Calculated properties

thermal ALD of TiSi2 on Si-terminated C49-TiSi2(021) (axes a < c < b) from Ti(N(CH3)2)3Cp, then SiCl4, then H2, doses: 10 Pa for 2 s then 100 Pa for 10 s then 100 Pa for 10 s, with 5 s purges | a mean-field microkinetic model on optB88-vdW//rev-vdW-DF2 (worse than guessing on published processes) (remark: this model missed its lab check; the model has no sink for the precursor's carbon, so any that stays limits growth; no growth of TiSi2, with solid TiN favoured; that may be false, as this functional puts deposition too far uphill) | net Si growth per cycle (100 °C) 0.00 atoms/nm² | net Ti growth per cycle (100 °C) 0.00 atoms/nm² | net Si growth per cycle (200 °C) 0.00 atoms/nm² | net Ti growth per cycle (200 °C) 0.00 atoms/nm² | net Si growth per cycle (300 °C) 0.00 atoms/nm² | net Ti growth per cycle (300 °C) 0.00 atoms/nm²
thermal ALD, film: Ti5Si3, starting surface: Ti5Si3(0001), mixed Si/Ti termination, pulse sequence: TiI4, SiHCl3, H2, doses: 10 Pa for 2 s then 100 Pa for 10 s then 100 Pa for 10 s, with 5 s purges | a mean-field microkinetic model on optB88-vdW//rev-vdW-DF2 (worse than guessing on published processes) (remark: this model missed its lab check; some by-products' volatility is assumed; no growth of Ti5Si3, with solid TiCl3 favoured; that may be false, as this functional puts deposition too far uphill) | net Si growth per cycle (100 °C) 0.00 atoms/nm² | net Ti growth per cycle (100 °C) 0.00 atoms/nm²